Computed values

formula & case & method & remark & result \\
\hline
wurtzite Al0.67Sc0.33N with La on 8.33% of the cation sites & (0001) film at 0% biaxial strain, one quasi-random Al28Sc16La4N48 cell & r2SCAN+rVV10 & - & unit-cell volume per cation site 24.47 Å³; c/a 1.531; internal parameter u averaged over the cell 0.3964; σin-plane, mean (+ tensile, − compressive) 0.0 GPa \\
Mg-Ti co-doped wurtzite GaN with 16.7% Mg and 16.7% Ti on the cation sites & fully relaxed, single Ga32Mg8Ti8N48 SQS & r2SCAN+rVV10 & - & unit-cell volume per cation site 23.37 Å³; c/a 1.603; internal parameter u averaged over the cell 0.3807 \\
wurtzite ZnO alloyed with Mg at 50% of the cation sites & (0001) thin film, 0% epitaxial strain, one Zn24Mg24O48 SQS supercell, lowest unconstrained path found for ferroelectric switching of 48 f.u. & r2SCAN+rVV10 & - & transition-state cell volume normalized per cation site 23.78 Å³; axial ratio c/a of the saddle-point configuration 1.604; calculated bandgap (at the transition state) 2.4 eV \\
polar orthorhombic (Pca21) ZrO2 with Ga on 6.25% of the cation sites and Ta on 6.25% of the cation sites & stress-free, one quasi-random Zr28Ga2Ta2O64 cell, uniform polarization reversal through the tetragonal structure & r2SCAN+rVV10 & - & transition-state cell volume normalized per cation site 33.76 Å³; calculated bandgap (at the transition state) 4.3 eV \\
wurtzite GaN with Li on 12.5% of the cation sites and Nb on 12.5% of the cation sites & stress-free, one quasi-random Ga36Li6Nb6N48 cell, uniform polarization reversal through the layered hexagonal structure & r2SCAN+rVV10 & - & transition-state cell volume normalized per cation site 22.68 Å³; axial ratio c/a of the saddle-point configuration 1.398; calculated bandgap (at the transition state) 0.4 eV \\
polar Pca2₁ phase of HfO2 with 12.5 cat.% Ta and N on 6.25% of anion sites & zero stress, single Hf28Ta4O60N4 SQS, lowest-energy unconstrained switching path found, 32 f.u. reversed & r2SCAN+rVV10 & - & transition-state cell volume normalized per cation site 32.65 Å³; calculated bandgap (at the transition state) 3.5 eV \\
wurtzite AlN with B on 4.17% of the cation sites & (0001) film at +3% biaxial strain, one quasi-random Al46B2N48 cell, lowest unconstrained path found for polarization reversal in 48 formula units & r2SCAN+rVV10 & - & transition-state cell volume normalized per cation site 21.36 Å³; axial ratio c/a of the saddle-point configuration 1.541; calculated bandgap (at the transition state) 4.0 eV \\
La-doped tetragonal (P42/nmc) ZrO2 with La on 12.5% of cation sites and compensating vacancies on 3.12% of O sites & on a (001) polar-phase template at -2% epitaxial strain, in its own energetically favored orientation, one Zr28La4O62 quasirandom configuration & r2SCAN+rVV10 & the tetragonal cell is distorted, and is tetragonal only on average & unit-cell volume per cation site 34.25 Å³; σin-plane, mean (+ tensile, − compressive) -4.9 GPa \\